## orthorhombic Cs2Te3 (space group Cmc21), +2% uniaxial strain along [100]
SCAN results
hole mass (harmonic mean over directions): 1.329 m_e

## C8H6O4S2W (space group P-1), at 3 GPa
SOGGA results
remark: doubtful
hole mass (harmonic mean over directions): 3.416 m_e